First-principles data

r2SCAN+rVV10 run on a-Ta2O5 slab with 4.7 surface OH per nm², inhibitor layer of pyridine (bound by pyridine → pyridine*), surface cell area 1.27 nm², 0.8 molecules nm⁻² (remark: one patch of a glass that a learned potential made; the slab has a lower form) finished: mean N-Ta bond length to the surface = 2.37 Å, mean qB of the largest adsorbed fragment of each molecule = 0.11 e, shift in the slab cell's dipole moment on inhibitor coverage, relative to the uninhibited surface (positive end towards vacuum counted as positive) = 0.11 e Å